Computed values

Within DFT (r2SCAN), cubic AlO<sub>6</sub>RhSr<sub>2</sub> [Fm-3m] is found to have a shear modulus G of 106 GPa and a modulus of elasticity in tension of 266 GPa.

cubic Ge<sub>4</sub>Ru<sub>3</sub>Sb<sub>3</sub> [Im-3m] was studied in DFT (r2SCAN), where its shear modulus G equals 101 GPa and its modulus of elasticity in tension equals 244 GPa.

Within DFT (r2SCAN), monoclinic Al<sub>2</sub>MgO<sub>10</sub>Ti<sub>3</sub> [Cm] is found to have a shear modulus G of 88 GPa and a modulus of elasticity in tension of 229 GPa.

orthorhombic AsCa<sub>2</sub>HgP [Cmc2<sub>1</sub>] was studied in r2SCAN+rVV10, where its shear modulus G equals 32 GPa and its modulus of elasticity in tension equals 80 GPa.

Within DFT (r2SCAN), Ag2Pd3O9 [Cmmm] is found to have a shear modulus G of 38 GPa and a modulus of elasticity in tension of 105 GPa.

Within r2SCAN+rVV10, orthorhombic InPSi<sub>2</sub> [Pmn2<sub>1</sub>] is found to have a shear modulus G of 48 GPa and a modulus of elasticity in tension of 120 GPa.

Within r2SCAN+rVV10, orthorhombic FO<sub>4</sub>PSn [Pnma] is found to have a shear modulus G of 41 GPa and a modulus of elasticity in tension of 105 GPa.

Within DFT (r2SCAN), rhombohedral Mg<sub>2</sub>O<sub>8</sub>Pt<sub>3</sub> [R-3m] is found to have a shear modulus G of 43 GPa and a modulus of elasticity in tension of 119 GPa.